DFT results

[HSE06 on r²SCAN geometries] amorphous In-Ga oxide (In:Ga = 1:5), In atom (neighbours O at 2.08, 2.10, 2.10, 2.17 and 2.38 Å; nearest metal Ga at 3.05 Å; 4.98 Å from the defect) at an O vacancy holding one H (charge 0; as H on metal; the missing O was bonded to 1 In and 2 Ga; nearest metals Ga at 1.8 Å, Ga at 2.2 Å, In at 2.2 Å, Ga at 2.9 Å and Ga at 3.3 Å) (remark: not checked against measurements; a learned potential made the glass; it may ionize in a larger cell; this method's Ga and In couplings were 30 to 70% too small in two measured radicals; the isotropic part lacks core polarization; this form is never the stable one in HSE06): isotropic ¹¹⁵In hyperfine coupling = 171 MHz, principal ¹¹⁵In hyperfine value (smallest in size) = 167 MHz, principal ¹¹⁵In hyperfine value (middle in size) = 168 MHz, principal ¹¹⁵In hyperfine value (largest in size) = 177 MHz
[LAK on r²SCAN geometries] amorphous In-Ga-Zn oxide (In:Ga:Zn = 10:1:1), In atom (neighbours O at 1.98, 1.99, 2.08 and 2.10 Å; nearest metal In at 3.20 Å; 5.45 Å from the defect) at an O vacancy holding one H (charge 0; as H on metal; the missing O was bonded to 2 In and 1 Ga; nearest metals Ga at 2.1 Å, In at 2.4 Å, In at 2.8 Å, In at 3.2 Å and In at 3.5 Å) (remark: not checked against measurements; a learned potential made the glass; it may ionize in a larger cell; the isotropic part lacks core polarization; this form is never the stable one in HSE06): isotropic ¹¹⁵In hyperfine coupling = 69.0 MHz, principal ¹¹⁵In hyperfine value (smallest in size) = 66.0 MHz, principal ¹¹⁵In hyperfine value (middle in size) = 68.0 MHz, principal ¹¹⁵In hyperfine value (largest in size) = 74.0 MHz
[r2SCAN] a-In-Ga-O (cation ratio In:Ga = 1:1), In atom (neighbours O at 2.06, 2.08, 2.15, 2.24, 2.40 and 2.56 Å; nearest metal Ga at 3.06 Å; 5.25 Å from the defect) at an O vacancy holding one H (charge 0; as H on metal; the missing O was bonded to 3 In and 1 Ga; nearest metals Ga at 2.1 Å, In at 2.5 Å, In at 2.7 Å, In at 3.2 Å and In at 3.2 Å) (remark: not checked against measurements; a learned potential made the glass; this method's Ga and In couplings were 30 to 70% too small in two measured radicals; the isotropic part lacks core polarization; this form is never the stable one in HSE06): isotropic ¹¹⁵In hyperfine coupling = 46.8 MHz, principal ¹¹⁵In hyperfine value (smallest in size) = 43.0 MHz, principal ¹¹⁵In hyperfine value (middle in size) = 43.4 MHz, principal ¹¹⁵In hyperfine value (largest in size) = 54.1 MHz
[LAK on r²SCAN geometries] amorphous-phase InGaZnO4, In atom (neighbours O at 2.09, 2.12, 2.14 and 2.20 Å; nearest metal Zn at 3.14 Å; 1.98 Å from the defect) at an O vacancy holding one H (charge 0; as H on metal; the missing O was bonded to 2 In and 1 Zn; nearest metals In at 2.0 Å, In at 2.0 Å, Zn at 2.2 Å, Ga at 2.9 Å and Ga at 3.0 Å) (remark: not checked against measurements; a learned potential made the glass; it may ionize in a larger cell; the isotropic part lacks core polarization; this form is never the stable one in HSE06): isotropic ¹¹⁵In hyperfine coupling = 1339 MHz, principal ¹¹⁵In hyperfine value (smallest in size) = 1293 MHz, principal ¹¹⁵In hyperfine value (middle in size) = 1298 MHz, principal ¹¹⁵In hyperfine value (largest in size) = 1425 MHz
[r2SCAN] In-Ga-Zn oxide (amorphous, 3:2:1 metal atomic ratio), In atom (neighbours O at 2.07, 2.11, 2.21, 2.21 and 2.29 Å; nearest metal Zn at 3.32 Å; 5.21 Å from the defect) at an O vacancy holding one H (charge 0; as H on metal; the missing O was bonded to 2 In, 1 Ga and 1 Zn; nearest metals Zn at 1.9 Å, Ga at 2.0 Å, In at 2.5 Å, In at 3.0 Å and In at 3.6 Å) (remark: not checked against measurements; a learned potential made the glass; it may ionize in a larger cell; this method's Ga and In couplings were 30 to 70% too small in two measured radicals; the isotropic part lacks core polarization; this form is never the stable one in HSE06): isotropic ¹¹⁵In hyperfine coupling = 571 MHz, principal ¹¹⁵In hyperfine value (smallest in size) = 564 MHz, principal ¹¹⁵In hyperfine value (middle in size) = 565 MHz, principal ¹¹⁵In hyperfine value (largest in size) = 583 MHz
[r2SCAN] a-In-Ga-O (cation ratio In:Ga = 2:1), In atom (neighbours O at 2.12, 2.13, 2.20, 2.29, 2.31 and 2.46 Å; nearest metal Ga at 3.15 Å; 2.14 Å from the defect) at an O vacancy (charge +1; the missing O was bonded to 2 In and 1 Ga; nearest metals Ga at 1.8 Å, In at 2.1 Å, In at 2.3 Å, In at 3.2 Å and Ga at 3.3 Å) (remark: not checked against measurements; a learned potential made the glass; the structure isn't a minimum in HSE06; it may ionize in a larger cell; this method's Ga and In couplings were 30 to 70% too small in two measured radicals; the isotropic part lacks core polarization; this form is never the stable one in HSE06): isotropic ¹¹⁵In hyperfine coupling = 713 MHz, principal ¹¹⁵In hyperfine value (smallest in size) = 695 MHz, principal ¹¹⁵In hyperfine value (middle in size) = 695 MHz, principal ¹¹⁵In hyperfine value (largest in size) = 750 MHz
[r2SCAN] a-In-Zn-O (cation ratio In:Zn = 1:5), In atom (neighbours O at 2.13, 2.15, 2.17, 2.23, 2.32 and 2.36 Å; nearest metal Zn at 3.15 Å; 5.19 Å from the defect) at an O vacancy with one H 2.7 Å away (charge 0; as H on metal; the missing O was bonded to 1 In and 2 Zn; the metals nearest to the vacant site are In at 1.7 Å, Zn at 2.2 Å, Zn at 2.5 Å, Zn at 2.6 Å and Zn at 3.1 Å) (remark: not checked against measurements; a learned potential made the glass; this method's Ga and In couplings were 30 to 70% too small in two measured radicals; the isotropic part lacks core polarization; this form is never the stable one in HSE06): isotropic ¹¹⁵In hyperfine coupling = -19.7 MHz, principal ¹¹⁵In hyperfine value (smallest in size) = -18.1 MHz, principal ¹¹⁵In hyperfine value (middle in size) = -20.3 MHz, principal ¹¹⁵In hyperfine value (largest in size) = -20.6 MHz
[LAK on r²SCAN geometries] In-Ga-Zn oxide (amorphous, 5:1:6 metal atomic ratio), In atom (neighbours O at 2.08, 2.10, 2.18 and 2.35 Å; H at 1.78 Å; nearest metal Zn at 3.07 Å; 1.78 Å from the defect) at an O vacancy with one H 2.7 Å away (charge 0; as H on metal; the missing O was bonded to 2 In and 2 Zn; the metals nearest to the vacant site are In at 2.0 Å, Zn at 2.0 Å, In at 2.2 Å, Zn at 2.7 Å and Ga at 3.6 Å) (remark: not checked against measurements; a learned potential made the glass; the isotropic part lacks core polarization; this form is never the stable one in HSE06): isotropic ¹¹⁵In hyperfine coupling = -130 MHz, principal ¹¹⁵In hyperfine value (smallest in size) = -113 MHz, principal ¹¹⁵In hyperfine value (middle in size) = -136 MHz, principal ¹¹⁵In hyperfine value (largest in size) = -141 MHz
[LAK on r²SCAN geometries] a-In-Zn-O (cation ratio In:Zn = 1:2), In atom (neighbours O at 2.16, 2.18, 2.26, 2.29 and 2.59 Å; nearest metal Zn at 2.86 Å; 1.78 Å from the defect) with the most spin in its sphere at an O vacancy with one H 2.4 Å away (charge 0; as H on metal; the missing O was bonded to 2 In and 1 Zn; the metals nearest to the vacant site are In at 1.8 Å, Zn at 1.8 Å, In at 2.4 Å, In at 3.1 Å and Zn at 3.7 Å) (remark: not checked against measurements; a learned potential made the glass; the isotropic part lacks core polarization; this form is never the stable one in HSE06): isotropic ¹¹⁵In hyperfine coupling = 2717 MHz, principal ¹¹⁵In hyperfine value (smallest in size) = 2632 MHz, principal ¹¹⁵In hyperfine value (middle in size) = 2638 MHz, principal ¹¹⁵In hyperfine value (largest in size) = 2881 MHz
[LAK on r²SCAN geometries] amorphous-phase In2O3, In atom (neighbours O at 2.04, 2.10, 2.10 and 2.32 Å; nearest metal In at 3.16 Å; 1.62 Å from the defect) at an O vacancy with one H 3.3 Å away (charge 0; as H on metal; the missing O was bonded to 3 In; the metals nearest to the vacant site are In at 1.6 Å, In at 2.1 Å, In at 2.4 Å, In at 3.1 Å and In at 3.8 Å) (remark: not checked against measurements; a learned potential made the glass; the isotropic part lacks core polarization; this form is never the stable one in HSE06): isotropic ¹¹⁵In hyperfine coupling = 1239 MHz, principal ¹¹⁵In hyperfine value (smallest in size) = 1183 MHz, principal ¹¹⁵In hyperfine value (middle in size) = 1187 MHz, principal ¹¹⁵In hyperfine value (largest in size) = 1345 MHz
[HSE06 on r²SCAN geometries] In-Ga-Zn oxide (amorphous, 1:1:4 metal atomic ratio), In atom (neighbours O at 2.07, 2.13, 2.15, 2.16 and 2.36 Å; nearest metal Zn at 3.03 Å; 4.94 Å from the defect) at an O vacancy (charge +1; the missing O was bonded to 4 Zn; nearest metals Zn at 1.8 Å, Zn at 2.1 Å, Zn at 3.1 Å, Zn at 3.2 Å and In at 3.4 Å) (remark: not checked against measurements; a learned potential made the glass; it may ionize in a larger cell; this method's Ga and In couplings were 30 to 70% too small in two measured radicals; the isotropic part lacks core polarization; this form is never the stable one in HSE06): isotropic ¹¹⁵In hyperfine coupling = 106 MHz, principal ¹¹⁵In hyperfine value (smallest in size) = 104 MHz, principal ¹¹⁵In hyperfine value (middle in size) = 105 MHz, principal ¹¹⁵In hyperfine value (largest in size) = 109 MHz
[LAK on r²SCAN geometries] In-Ga-Zn oxide (amorphous, 5:1:3 metal atomic ratio), In atom (neighbours O at 2.10, 2.10, 2.11, 2.16 and 2.45 Å; nearest metal In at 3.09 Å; 4.9 Å from the defect) at an O vacancy holding one H (charge 0; as H on metal; the missing O was bonded to 1 Ga and 2 Zn; nearest metals Zn at 1.6 Å, Zn at 2.0 Å, Ga at 2.3 Å, In at 3.1 Å and Ga at 3.4 Å) (remark: not checked against measurements; a learned potential made the glass; it may ionize in a larger cell; the isotropic part lacks core polarization; this form is never the stable one in HSE06): isotropic ¹¹⁵In hyperfine coupling = 134 MHz, principal ¹¹⁵In hyperfine value (smallest in size) = 125 MHz, principal ¹¹⁵In hyperfine value (middle in size) = 127 MHz, principal ¹¹⁵In hyperfine value (largest in size) = 149 MHz